Relaxed structures from a DFT study of the reaction HfCl4 → HfCl3* + Cl* (dissociative adsorption) on bare monoclinic WO3(001)

They can include metastable forms and reference structures, such as a clean host or a free molecule. Learned potentials proposed many of the starting structures, and made any amorphous part.

A slab (Cl4HfO96W32), relaxed in r2SCAN+rVV10 with the first 64 atoms held:
133
Lattice="10.4162 0 0 -0.0416 10.4161 0 0 0 32.5" pbc="T T F"
O 4.424 1.112 6
O 9.318 1.441 6.007
O 9.612 6.32 6
O 4.089 6.649 6.007
W 4.149 1.048 7.661
W 9.277 1.123 7.662
O 8.126 4.812 7.746
O 2.88 4.854 7.699
W 4.048 6.331 7.662
W 9.336 6.256 7.661
O 2.897 10.02 7.746
O 8.067 10.062 7.699
O 2.665 2.281 7.782
O 5.561 5.127 7.781
O 7.852 7.489 7.782
O 0.332 10.335 7.781
O 7.856 2.3 8.171
O 0.109 2.528 8.24
O 5.28 2.561 8.194
O 0.368 5.108 8.168
O 2.628 7.508 8.171
O 5.297 7.737 8.24
O 0.051 7.769 8.194
O 5.555 10.316 8.168
W 1.564 3.659 8.407
W 6.673 3.763 8.408
W 6.751 8.867 8.407
W 1.444 8.971 8.408
O 9.296 0.739 9.964
O 3.805 1.02 9.976
O 4.067 5.947 9.964
O 8.992 6.228 9.976
O 1.916 3.687 10.095
O 6.723 4.072 10.104
O 7.103 8.895 10.095
O 1.494 9.28 10.104
W 4.215 0.994 11.665
W 9.344 1.102 11.664
O 0.459 2.131 11.727
O 5.624 2.179 11.666
O 8.207 2.538 11.728
O 0.05 4.708 11.725
W 9.402 6.202 11.665
W 4.115 6.31 11.664
O 5.646 7.339 11.727
O 0.395 7.387 11.666
O 2.979 7.746 11.728
O 5.237 9.916 11.725
O 3.039 2.491 12.233
O 5.211 4.751 12.222
O 2.626 5.152 12.223
O 8.226 7.699 12.233
O -0.018 9.959 12.222
O 7.813 10.36 12.223
W 1.601 3.622 12.293
W 6.707 3.693 12.293
O 7.883 5.107 12.284
W 6.788 8.83 12.293
W 1.478 8.902 12.293
O 2.654 10.315 12.284
O 4.554 1.029 13.857
O 9.432 1.367 13.868
O 9.741 6.237 13.857
O 4.203 6.575 13.868
O 6.738 3.258 13.977
O 1.205 3.59 13.992
O 1.499 8.469 13.976
O 6.385 8.797 13.985
W 4.15 0.978 15.548
O 3.071 4.709 15.542
O 8.25 9.929 15.541
W 9.446 0.926 15.559
O 2.716 2.119 15.603
O 8.323 4.68 15.637
O 5.736 5.094 15.622
W 4.222 6.137 15.551
W 9.338 6.202 15.556
O 7.907 7.339 15.598
O 3.089 9.871 15.599
O 0.504 10.304 15.654
O 7.963 2.099 16.107
O 5.285 2.49 16.103
O 0.501 5.124 16.117
O 2.727 7.291 16.084
O 0.063 7.705 16.119
O 5.678 10.333 16.112
O 0.135 2.455 16.183
W 6.8 3.522 16.168
W 1.541 3.618 16.153
O 5.317 7.655 16.183
W 1.586 8.729 16.18
W 6.727 8.826 16.173
O 3.85 0.899 17.727
O 4.172 5.804 17.731
O 9.392 0.582 17.756
O 9.057 6.185 17.759
O 2 3.585 17.853
O 6.805 3.884 17.866
O 7.171 8.802 17.852
O 1.679 9.069 17.88
W 4.195 0.905 19.42
W 9.436 0.976 19.446
O 0.165 2.414 19.432
W 4.232 6.184 19.417
O 0.456 5.021 19.474
W 9.392 6.143 19.461
O 5.368 7.605 19.524
O 7.933 2.087 19.603
O 5.624 10.237 19.588
O 5.278 2.402 19.71
O 0.119 7.619 19.676
O 2.779 7.304 19.756
O 2.75 2.077 20.022
W 1.658 3.575 19.987
O 8.286 4.689 19.964
O 0.41 10.264 20.001
W 6.786 3.548 20.141
O 3.059 4.764 20.093
O 5.595 5.06 20.071
O 7.967 7.28 20.063
O 3.087 9.953 20.12
O 8.258 9.979 20.129
W 1.558 8.776 20.202
W 6.85 8.779 20.159
O 1.123 3.596 21.657
O 6.827 3.314 21.812
O 6.441 8.775 21.796
O 1.49 8.555 21.87
Cl 9.482 1.542 22.305
Cl 9.774 5.928 22.315
Hf 10.089 3.699 23.227
Cl 1.389 3.583 24.75
Cl 8.297 3.833 24.693

A slab (Cl4HfO96W32), relaxed in r2SCAN+rVV10 with the first 64 atoms held:
133
Lattice="10.4162 0 0 -0.0416 10.4161 0 0 0 32.5" pbc="T T F"
O 4.424 1.112 6
O 9.318 1.441 6.007
O 9.612 6.32 6
O 4.089 6.649 6.007
W 4.149 1.048 7.661
W 9.277 1.123 7.662
O 8.126 4.812 7.746
O 2.88 4.854 7.699
W 4.048 6.331 7.662
W 9.336 6.256 7.661
O 2.897 10.02 7.746
O 8.067 10.062 7.699
O 2.665 2.281 7.782
O 5.561 5.127 7.781
O 7.852 7.489 7.782
O 0.332 10.335 7.781
O 7.856 2.3 8.171
O 0.109 2.528 8.24
O 5.28 2.561 8.194
O 0.368 5.108 8.168
O 2.628 7.508 8.171
O 5.297 7.737 8.24
O 0.051 7.769 8.194
O 5.555 10.316 8.168
W 1.564 3.659 8.407
W 6.673 3.763 8.408
W 6.751 8.867 8.407
W 1.444 8.971 8.408
O 9.296 0.739 9.964
O 3.805 1.02 9.976
O 4.067 5.947 9.964
O 8.992 6.228 9.976
O 1.916 3.687 10.095
O 6.723 4.072 10.104
O 7.103 8.895 10.095
O 1.494 9.28 10.104
W 4.215 0.994 11.665
W 9.344 1.102 11.664
O 0.459 2.131 11.727
O 5.624 2.179 11.666
O 8.207 2.538 11.728
O 0.05 4.708 11.725
W 9.402 6.202 11.665
W 4.115 6.31 11.664
O 5.646 7.339 11.727
O 0.395 7.387 11.666
O 2.979 7.746 11.728
O 5.237 9.916 11.725
O 3.039 2.491 12.233
O 5.211 4.751 12.222
O 2.626 5.152 12.223
O 8.226 7.699 12.233
O -0.018 9.959 12.222
O 7.813 10.36 12.223
W 1.601 3.622 12.293
W 6.707 3.693 12.293
O 7.883 5.107 12.284
W 6.788 8.83 12.293
W 1.478 8.902 12.293
O 2.654 10.315 12.284
O 4.554 1.029 13.857
O 9.432 1.367 13.868
O 9.741 6.237 13.857
O 4.203 6.575 13.868
O 6.741 3.258 13.977
O 1.205 3.589 13.992
O 1.503 8.469 13.976
O 6.385 8.798 13.986
W 4.151 0.983 15.549
O 3.074 4.708 15.539
O 8.25 9.928 15.538
W 9.446 0.925 15.558
O 2.713 2.118 15.603
O 8.325 4.682 15.647
O 5.74 5.095 15.618
W 4.223 6.135 15.551
W 9.339 6.207 15.557
O 7.905 7.34 15.595
O 3.092 9.871 15.604
O 0.506 10.306 15.654
O 7.961 2.098 16.107
O 5.283 2.493 16.094
O 0.504 5.126 16.112
O 2.728 7.289 16.09
O 0.065 7.71 16.111
O 5.678 10.336 16.115
O 0.133 2.457 16.186
W 6.801 3.523 16.168
W 1.539 3.619 16.152
O 5.315 7.656 16.183
W 1.59 8.731 16.181
W 6.724 8.826 16.172
O 3.852 0.909 17.733
O 4.19 5.792 17.724
O 9.391 0.576 17.753
O 9.079 6.198 17.754
O 7.173 8.8 17.849
O 2.002 3.593 17.851
O 6.793 3.871 17.868
O 1.676 9.073 17.881
W 4.228 0.848 19.418
W 4.276 6.13 19.417
W 9.433 6.094 19.449
W 9.478 0.924 19.45
O 0.519 2.054 19.478
O 0.163 4.65 19.464
O 8.283 2.368 19.592
O 5.715 7.247 19.57
O 0.464 7.272 19.629
O 5.355 9.87 19.573
O 5.618 2.062 19.68
O 3.118 7.558 19.74
O 3.106 2.343 20.044
W 1.702 3.532 19.988
O 2.772 5.035 20.033
O 7.989 4.99 19.986
O 0.142 9.905 20.011
W 6.83 3.516 20.141
O 5.312 4.711 20.091
O 8.333 7.557 20.08
O 7.976 10.245 20.077
W 1.602 8.716 20.198
W 6.897 8.734 20.157
O 2.826 10.204 20.155
O 1.191 3.503 21.665
O 6.931 3.261 21.808
O 6.51 8.69 21.798
O 1.564 8.449 21.86
Cl 9.582 1.416 22.308
Cl 9.786 5.786 22.321
Hf 10.162 3.575 23.243
Cl 1.479 3.486 24.75
Cl 8.385 3.668 24.731

A slab (Cl4HfO96W32), relaxed in r2SCAN+rVV10 with the first 64 atoms held:
133
Lattice="10.4162 0 0 -0.0416 10.4161 0 0 0 32.5" pbc="T T F"
O 4.424 1.112 6
O 9.318 1.441 6.007
O 9.612 6.32 6
O 4.089 6.649 6.007
W 4.149 1.048 7.661
W 9.277 1.123 7.662
O 8.126 4.812 7.746
O 2.88 4.854 7.699
W 4.048 6.331 7.662
W 9.336 6.256 7.661
O 2.897 10.02 7.746
O 8.067 10.062 7.699
O 2.665 2.281 7.782
O 5.561 5.127 7.781
O 7.852 7.489 7.782
O 0.332 10.335 7.781
O 7.856 2.3 8.171
O 0.109 2.528 8.24
O 5.28 2.561 8.194
O 0.368 5.108 8.168
O 2.628 7.508 8.171
O 5.297 7.737 8.24
O 0.051 7.769 8.194
O 5.555 10.316 8.168
W 1.564 3.659 8.407
W 6.673 3.763 8.408
W 6.751 8.867 8.407
W 1.444 8.971 8.408
O 9.296 0.739 9.964
O 3.805 1.02 9.976
O 4.067 5.947 9.964
O 8.992 6.228 9.976
O 1.916 3.687 10.095
O 6.723 4.072 10.104
O 7.103 8.895 10.095
O 1.494 9.28 10.104
W 4.215 0.994 11.665
W 9.344 1.102 11.664
O 0.459 2.131 11.727
O 5.624 2.179 11.666
O 8.207 2.538 11.728
O 0.05 4.708 11.725
W 9.402 6.202 11.665
W 4.115 6.31 11.664
O 5.646 7.339 11.727
O 0.395 7.387 11.666
O 2.979 7.746 11.728
O 5.237 9.916 11.725
O 3.039 2.491 12.233
O 5.211 4.751 12.222
O 2.626 5.152 12.223
O 8.226 7.699 12.233
O -0.018 9.959 12.222
O 7.813 10.36 12.223
W 1.601 3.622 12.293
W 6.707 3.693 12.293
O 7.883 5.107 12.284
W 6.788 8.83 12.293
W 1.478 8.902 12.293
O 2.654 10.315 12.284
O 4.554 1.029 13.857
O 9.432 1.367 13.868
O 9.741 6.237 13.857
O 4.203 6.575 13.868
O 6.759 3.253 13.974
O 1.242 3.618 13.996
O 1.51 8.471 13.976
O 6.41 8.816 13.992
W 4.264 6.144 15.55
W 9.343 6.217 15.548
W 4.164 1.003 15.582
W 9.485 0.953 15.562
O 3.104 4.703 15.627
O 8.36 4.663 15.616
O 5.77 5.109 15.587
O 7.888 7.317 15.571
O 3.108 9.884 15.643
O 8.306 9.934 15.642
O 0.533 10.337 15.649
O 2.721 2.134 15.655
O 7.971 2.081 16.147
O 0.113 2.533 16.053
O 5.311 2.522 16.094
O 0.538 5.177 16.086
O 2.718 7.278 16.079
O 0.037 7.738 16.072
O 5.296 7.686 16.134
W 6.74 8.833 16.149
O 5.717 10.346 16.111
W 6.843 3.529 16.169
W 1.538 3.653 16.155
W 1.6 8.719 16.158
O 4.288 5.849 17.704
O 9.096 6.132 17.74
O 3.978 0.935 17.763
O 7.177 8.685 17.821
O 9.714 0.899 17.851
O 1.768 3.553 17.908
O 6.87 3.963 17.851
O 1.615 9.011 17.864
W 9.428 6.089 19.437
W 4.326 6.177 19.398
W 4.337 0.829 19.508
O 5.74 2.112 19.48
O 5.378 9.784 19.483
W 9.458 0.943 19.567
O 8.369 2.473 19.668
O 0.116 4.616 19.668
O 0.505 7.198 19.665
O 5.816 7.211 19.651
O 3.195 7.604 19.688
O 7.92 10.297 19.733
O 3.09 2.44 19.807
O 2.759 5.141 19.935
O 2.739 10.207 19.916
W 1.79 3.625 20.032
O 0.093 9.861 19.981
W 6.822 3.53 20.13
O 5.288 4.721 20.074
O 7.996 5.083 20.11
O 8.433 7.619 20.075
W 1.614 8.742 20.137
W 6.928 8.723 20.088
O 0.441 2.041 20.396
O 6.658 8.849 21.747
O 6.788 3.21 21.781
O 1.698 3.664 21.828
O 1.654 8.532 21.813
Cl 4.518 0.99 21.884
Cl 8.967 0.748 22.297
Hf 0.311 2.369 22.554
Cl 9.454 4.077 23.442
Cl 1.561 1.312 24.157

A slab (Cl4HfO96W32), relaxed in r2SCAN+rVV10 with the first 64 atoms held:
133
Lattice="10.4162 0 0 -0.0416 10.4161 0 0 0 32.5" pbc="T T F"
O 4.424 1.112 6
O 9.318 1.441 6.007
O 9.612 6.32 6
O 4.089 6.649 6.007
W 4.149 1.048 7.661
W 9.276 1.123 7.662
O 8.126 4.812 7.746
O 2.88 4.854 7.699
W 4.048 6.331 7.662
W 9.336 6.256 7.661
O 2.897 10.02 7.746
O 8.067 10.062 7.699
O 2.665 2.281 7.782
O 5.56 5.126 7.781
O 7.852 7.489 7.782
O 0.332 10.335 7.781
O 7.856 2.3 8.171
O 0.109 2.528 8.24
O 5.28 2.56 8.194
O 0.368 5.108 8.168
O 2.628 7.508 8.171
O 5.297 7.736 8.24
O 0.051 7.768 8.194
O 5.555 10.316 8.168
W 1.564 3.659 8.407
W 6.672 3.763 8.408
W 6.751 8.867 8.407
W 1.444 8.971 8.408
O 9.296 0.739 9.964
O 3.805 1.02 9.976
O 4.067 5.947 9.964
O 8.992 6.228 9.976
O 1.916 3.687 10.095
O 6.723 4.072 10.104
O 7.103 8.895 10.095
O 1.494 9.28 10.104
W 4.214 0.994 11.665
W 9.344 1.102 11.664
O 0.459 2.131 11.727
O 5.624 2.179 11.666
O 8.207 2.538 11.728
O 0.05 4.708 11.725
W 9.402 6.202 11.665
W 4.115 6.31 11.664
O 5.646 7.339 11.727
O 0.395 7.387 11.666
O 2.978 7.746 11.728
O 5.237 9.916 11.725
O 3.039 2.491 12.233
O 5.211 4.751 12.222
O 2.626 5.152 12.223
O 8.226 7.699 12.233
O -0.018 9.959 12.222
O 7.813 10.36 12.223
W 1.601 3.622 12.293
W 6.707 3.694 12.293
O 7.883 5.107 12.284
W 6.788 8.83 12.293
W 1.478 8.902 12.293
O 2.654 10.315 12.284
O 4.554 1.029 13.857
O 9.432 1.367 13.868
O 9.741 6.237 13.857
O 4.203 6.575 13.868
O 6.743 3.252 13.974
O 1.192 3.609 13.993
O 1.515 8.467 13.975
O 6.363 8.818 13.981
O 3.068 4.698 15.515
W 4.238 6.117 15.542
W 9.314 6.243 15.544
O 7.873 7.342 15.536
O 8.235 9.925 15.546
W 9.455 0.908 15.574
W 4.144 1.022 15.556
O 2.701 2.128 15.561
O 8.337 4.684 15.623
O 5.752 5.093 15.576
O 0.508 10.293 15.648
O 3.099 9.889 15.652
O 7.956 2.099 16.103
O 5.286 2.512 16.107
W 1.522 3.642 16.117
O 0.489 5.134 16.147
O 2.716 7.261 16.068
O 0.051 7.715 16.085
W 6.69 8.842 16.15
O 0.136 2.47 16.155
W 6.831 3.53 16.157
O 5.285 7.662 16.151
W 1.611 8.712 16.163
O 5.657 10.351 16.157
O 9.412 0.632 17.733
O 4.229 5.74 17.689
O 8.97 6.267 17.718
O 3.794 1.054 17.791
O 2.036 3.56 17.825
O 6.865 3.958 17.842
O 7.131 8.727 17.822
O 1.689 8.984 17.871
O 0.593 1.979 19.39
W 4.227 5.954 19.406
W 9.295 6.273 19.414
W 9.434 0.718 19.516
W 4.219 0.979 19.474
O 5.673 2.104 19.495
O 8.36 2.417 19.496
O 0.038 4.628 19.456
O 5.244 9.867 19.512
O 5.67 7.213 19.637
O 0.464 7.141 19.685
W 1.413 3.532 19.798
O 3.151 7.519 19.765
O 0.09 9.714 19.812
O 2.726 5 19.88
O 7.826 10.243 19.872
O 5.367 4.675 20.02
O 8.305 7.669 20.04
O 2.725 10.218 20.038
W 6.988 3.464 20.075
O 8.059 5.063 20.145
W 6.66 8.729 20.097
W 1.71 8.672 20.151
O 3.129 2.386 20.259
O 1.326 3.48 21.599
O 6.942 3.108 21.722
Cl 9.642 1.199 21.844
O 1.591 8.502 21.826
O 6.431 8.767 21.766
Cl 4.693 0.873 22.175
Hf 2.981 2.59 22.402
Cl 4.111 4.468 23.107
Cl 1.948 1.624 24.218

A slab (Cl4HfO96W32), relaxed in r2SCAN+rVV10 with the first 64 atoms held:
133
Lattice="10.4162 0 0 -0.0416 10.4161 0 0 0 32.5" pbc="T T F"
O 4.424 1.112 6
O 9.318 1.441 6.007
O 9.612 6.32 6
O 4.089 6.649 6.007
W 4.149 1.048 7.661
W 9.277 1.123 7.662
O 8.126 4.812 7.746
O 2.88 4.854 7.699
W 4.048 6.331 7.662
W 9.336 6.256 7.661
O 2.897 10.02 7.746
O 8.067 10.062 7.699
O 2.665 2.281 7.782
O 5.561 5.127 7.781
O 7.852 7.489 7.782
O 0.332 10.335 7.781
O 7.856 2.3 8.171
O 0.109 2.528 8.24
O 5.28 2.561 8.194
O 0.368 5.108 8.168
O 2.628 7.508 8.171
O 5.297 7.737 8.24
O 0.051 7.769 8.194
O 5.555 10.316 8.168
W 1.564 3.659 8.407
W 6.673 3.763 8.408
W 6.751 8.867 8.407
W 1.444 8.971 8.408
O 9.296 0.739 9.964
O 3.805 1.02 9.976
O 4.067 5.947 9.964
O 8.992 6.228 9.976
O 1.916 3.687 10.095
O 6.723 4.072 10.104
O 7.103 8.895 10.095
O 1.494 9.28 10.104
W 4.215 0.994 11.665
W 9.344 1.102 11.664
O 0.459 2.131 11.727
O 5.624 2.179 11.666
O 8.207 2.538 11.728
O 0.05 4.708 11.725
W 9.402 6.202 11.665
W 4.115 6.31 11.664
O 5.646 7.339 11.727
O 0.395 7.387 11.666
O 2.979 7.746 11.728
O 5.237 9.916 11.725
O 3.039 2.491 12.233
O 5.211 4.751 12.222
O 2.626 5.152 12.223
O 8.226 7.699 12.233
O -0.018 9.959 12.222
O 7.813 10.36 12.223
W 1.601 3.622 12.293
W 6.707 3.693 12.293
O 7.883 5.107 12.284
W 6.788 8.83 12.293
W 1.478 8.902 12.293
O 2.654 10.315 12.284
O 4.554 1.029 13.857
O 9.432 1.367 13.868
O 9.741 6.237 13.857
O 4.203 6.575 13.868
O 6.742 3.261 13.974
O 1.182 3.609 13.99
O 1.516 8.48 13.979
O 6.361 8.821 13.979
O 2.696 2.132 15.542
O 3.069 4.711 15.519
W 4.238 6.125 15.547
W 9.304 6.248 15.544
O 7.869 7.355 15.54
O 8.23 9.928 15.524
W 9.439 0.919 15.562
W 4.145 1.036 15.556
O 5.755 5.093 15.618
O 8.323 4.685 15.651
O 3.089 9.907 15.694
O 0.489 10.294 15.692
O 7.947 2.09 16.083
O 5.278 2.52 16.101
W 1.513 3.64 16.108
O 2.727 7.269 16.052
O 0.05 7.704 16.07
O 5.652 10.362 16.149
O 0.122 2.458 16.17
W 6.829 3.534 16.191
O 0.47 5.128 16.151
O 5.302 7.669 16.172
W 1.606 8.712 16.164
W 6.693 8.861 16.167
O 4.264 5.776 17.708
O 8.897 6.3 17.71
O 9.297 0.61 17.756
O 3.822 1.125 17.843
O 2.055 3.549 17.79
O 7.145 8.837 17.842
O 6.877 3.86 17.896
O 1.665 8.906 17.879
O 0.507 2.056 19.311
O 0.05 4.686 19.271
W 4.341 6.061 19.415
W 9.219 6.257 19.409
W 9.561 0.82 19.467
W 4.095 1.005 19.554
O 5.657 7.333 19.553
O 5.283 9.982 19.596
O 5.568 2.164 19.736
O 8.329 2.337 19.777
W 1.456 3.698 19.795
O 0.39 7.134 19.764
O 3.099 7.458 19.846
O 0.092 9.73 19.763
O 2.769 4.985 19.861
O 2.706 10.128 19.938
O 8.227 7.642 20.033
O 5.412 4.76 20.09
O 7.957 10.277 20.131
W 6.921 3.432 20.242
O 8.08 5.005 20.17
W 1.646 8.606 20.166
W 6.719 8.9 20.154
O 2.907 2.31 20.272
O 1.106 3.642 21.53
O 1.551 8.549 21.847
O 6.401 8.767 21.802
O 6.884 3.22 21.907
Cl 0.057 1.047 22.067
Cl 4.203 0.696 22.295
Hf 2.333 2.257 22.544
Cl 3.695 4.126 22.935
Cl 1.879 1.82 24.764

A slab (Cl4HfO96W32), relaxed in r2SCAN+rVV10 with the first 64 atoms held:
133
Lattice="10.4162 0 0 -0.0416 10.4161 0 0 0 32.5" pbc="T T F"
O 4.424 1.112 6
O 9.318 1.441 6.007
O 9.612 6.32 6
O 4.089 6.649 6.007
W 4.149 1.048 7.661
W 9.277 1.123 7.662
O 8.126 4.812 7.746
O 2.88 4.854 7.699
W 4.048 6.331 7.662
W 9.336 6.256 7.661
O 2.897 10.02 7.746
O 8.067 10.062 7.699
O 2.665 2.281 7.782
O 5.561 5.127 7.781
O 7.852 7.489 7.782
O 0.332 10.335 7.781
O 7.856 2.3 8.171
O 0.109 2.528 8.24
O 5.28 2.561 8.194
O 0.368 5.108 8.168
O 2.628 7.508 8.171
O 5.297 7.737 8.24
O 0.051 7.769 8.194
O 5.555 10.316 8.168
W 1.564 3.659 8.407
W 6.673 3.763 8.408
W 6.751 8.867 8.407
W 1.444 8.971 8.408
O 9.296 0.739 9.964
O 3.805 1.02 9.976
O 4.067 5.947 9.964
O 8.992 6.228 9.976
O 1.916 3.687 10.095
O 6.723 4.072 10.104
O 7.103 8.895 10.095
O 1.494 9.28 10.104
W 4.215 0.994 11.665
W 9.344 1.102 11.664
O 0.459 2.131 11.727
O 5.624 2.179 11.666
O 8.207 2.538 11.728
O 0.05 4.708 11.725
W 9.402 6.202 11.665
W 4.115 6.31 11.664
O 5.646 7.339 11.727
O 0.395 7.387 11.666
O 2.979 7.746 11.728
O 5.237 9.916 11.725
O 3.039 2.491 12.233
O 5.211 4.751 12.222
O 2.626 5.152 12.223
O 8.226 7.699 12.233
O -0.018 9.959 12.222
O 7.813 10.36 12.223
W 1.601 3.622 12.293
W 6.707 3.693 12.293
O 7.883 5.107 12.284
W 6.788 8.83 12.293
W 1.478 8.902 12.293
O 2.654 10.315 12.284
O 4.554 1.029 13.857
O 9.432 1.367 13.868
O 9.741 6.237 13.857
O 4.203 6.575 13.868
O 6.742 3.258 13.977
O 1.205 3.589 13.992
O 1.503 8.469 13.976
O 6.384 8.799 13.985
W 4.151 0.984 15.549
O 3.074 4.708 15.54
O 8.25 9.928 15.539
W 9.446 0.925 15.558
O 2.713 2.118 15.603
O 8.325 4.682 15.648
O 5.74 5.096 15.618
W 4.224 6.135 15.551
W 9.339 6.209 15.557
O 7.905 7.34 15.595
O 3.092 9.872 15.605
O 0.506 10.306 15.654
O 7.961 2.098 16.107
O 5.283 2.493 16.093
O 0.504 5.127 16.113
O 2.727 7.289 16.09
O 0.065 7.711 16.11
O 5.678 10.336 16.116
O 0.133 2.457 16.186
W 6.802 3.523 16.168
W 1.539 3.62 16.152
O 5.315 7.657 16.182
W 1.591 8.731 16.181
W 6.724 8.827 16.172
O 3.852 0.91 17.734
O 4.19 5.793 17.725
O 9.39 0.577 17.753
O 9.078 6.2 17.754
O 7.173 8.799 17.85
O 2.001 3.593 17.851
O 6.793 3.87 17.869
O 1.676 9.072 17.882
W 4.228 0.848 19.419
W 4.276 6.129 19.418
W 9.432 6.095 19.449
W 9.478 0.924 19.451
O 0.517 2.055 19.478
O 0.162 4.651 19.463
O 8.282 2.368 19.594
O 5.714 7.247 19.571
O 0.463 7.272 19.63
O 5.354 9.87 19.573
O 5.616 2.062 19.683
O 3.118 7.558 19.743
O 3.104 2.344 20.044
W 1.701 3.533 19.988
O 2.771 5.036 20.033
O 7.988 4.991 19.986
O 0.141 9.905 20.011
W 6.831 3.516 20.142
O 5.311 4.711 20.092
O 8.332 7.557 20.081
O 7.975 10.246 20.077
W 1.602 8.716 20.199
W 6.897 8.735 20.158
O 2.825 10.205 20.156
O 1.189 3.504 21.665
O 6.932 3.263 21.809
O 6.51 8.691 21.799
O 1.562 8.45 21.861
Cl 9.582 1.416 22.309
Cl 9.784 5.785 22.322
Hf 10.161 3.574 23.244
Cl 1.479 3.486 24.749
Cl 8.385 3.667 24.733

A slab (Cl4HfO96W32), relaxed in r2SCAN+rVV10 with the first 64 atoms held:
133
Lattice="10.4162 0 0 -0.0416 10.4161 0 0 0 32.5" pbc="T T F"
O 4.424 1.112 6
O 9.318 1.441 6.007
O 9.612 6.32 6
O 4.089 6.649 6.007
W 4.149 1.048 7.661
W 9.277 1.123 7.662
O 8.126 4.812 7.746
O 2.88 4.854 7.699
W 4.048 6.331 7.662
W 9.336 6.256 7.661
O 2.897 10.02 7.746
O 8.067 10.062 7.699
O 2.665 2.281 7.782
O 5.561 5.127 7.781
O 7.852 7.489 7.782
O 0.332 10.335 7.781
O 7.856 2.3 8.171
O 0.109 2.528 8.24
O 5.28 2.561 8.194
O 0.368 5.108 8.168
O 2.628 7.508 8.171
O 5.297 7.737 8.24
O 0.051 7.769 8.194
O 5.555 10.316 8.168
W 1.564 3.659 8.407
W 6.673 3.763 8.408
W 6.751 8.867 8.407
W 1.444 8.971 8.408
O 9.296 0.739 9.964
O 3.805 1.02 9.976
O 4.067 5.947 9.964
O 8.992 6.228 9.976
O 1.916 3.687 10.095
O 6.723 4.072 10.104
O 7.103 8.895 10.095
O 1.494 9.28 10.104
W 4.215 0.994 11.665
W 9.344 1.102 11.664
O 0.459 2.131 11.727
O 5.624 2.179 11.666
O 8.207 2.538 11.728
O 0.05 4.708 11.725
W 9.402 6.202 11.665
W 4.115 6.31 11.664
O 5.646 7.339 11.727
O 0.395 7.387 11.666
O 2.979 7.746 11.728
O 5.237 9.916 11.725
O 3.039 2.491 12.233
O 5.211 4.751 12.222
O 2.626 5.152 12.223
O 8.226 7.699 12.233
O -0.018 9.959 12.222
O 7.813 10.36 12.223
W 1.601 3.622 12.293
W 6.707 3.693 12.293
O 7.883 5.107 12.284
W 6.788 8.83 12.293
W 1.478 8.902 12.293
O 2.654 10.315 12.284
O 4.554 1.029 13.857
O 9.432 1.367 13.868
O 9.741 6.237 13.857
O 4.203 6.575 13.868
O 6.743 3.258 13.977
O 1.204 3.59 13.992
O 1.504 8.469 13.976
O 6.384 8.8 13.985
W 4.15 0.987 15.548
O 3.074 4.708 15.54
O 8.25 9.929 15.539
W 9.448 0.924 15.558
O 2.712 2.119 15.601
O 8.326 4.683 15.65
O 5.741 5.095 15.617
W 4.225 6.135 15.551
W 9.338 6.211 15.557
O 7.904 7.341 15.593
O 3.093 9.873 15.607
O 0.507 10.306 15.654
O 7.962 2.097 16.108
O 5.283 2.494 16.092
O 0.503 5.128 16.113
O 2.729 7.288 16.091
O 0.065 7.711 16.109
O 5.676 10.338 16.117
O 0.133 2.457 16.185
W 6.804 3.522 16.168
W 1.537 3.622 16.152
O 5.316 7.657 16.182
W 1.593 8.73 16.182
W 6.723 8.83 16.172
O 3.848 0.916 17.735
O 4.195 5.79 17.725
O 9.395 0.574 17.754
O 9.074 6.207 17.755
O 7.171 8.803 17.85
O 1.999 3.596 17.851
O 6.794 3.867 17.869
O 1.677 9.069 17.883
W 4.218 0.855 19.421
W 4.286 6.119 19.42
W 9.491 0.91 19.453
O 0.513 2.061 19.478
O 0.156 4.657 19.464
W 9.422 6.101 19.451
O 8.286 2.368 19.601
O 0.46 7.274 19.638
O 5.711 7.254 19.569
O 5.348 9.877 19.575
O 5.612 2.065 19.689
O 3.121 7.558 19.756
O 3.098 2.351 20.043
W 1.694 3.543 19.987
O 2.767 5.042 20.031
O 7.981 4.997 19.982
O 0.143 9.902 20.006
W 6.845 3.502 20.141
O 5.312 4.71 20.087
O 8.328 7.566 20.079
O 7.97 10.254 20.077
W 1.615 8.702 20.202
W 6.889 8.744 20.157
O 2.818 10.209 20.156
O 1.184 3.511 21.665
O 6.939 3.264 21.81
O 6.504 8.697 21.799
O 1.565 8.449 21.866
Cl 9.589 1.412 22.311
Cl 9.769 5.784 22.324
Hf 10.156 3.575 23.245
Cl 1.477 3.499 24.747
Cl 8.383 3.656 24.738
